Simulation summary

Task: estimate the DFT (r2SCAN) result for Fe5Rh2Pt (space group I4/mmm).
Answer: volume 13.2 Å³/atom